| crystal | symmetry | method | result |
|---|---|---|---|
| Fe2Zn | Immm | r2SCAN meta-GGA | magnetic moment 1.72 Bohr magnetons per atom |
| Ti2O | P42/mnm | r2SCAN meta-GGA | volume 12.2 A^3/atom |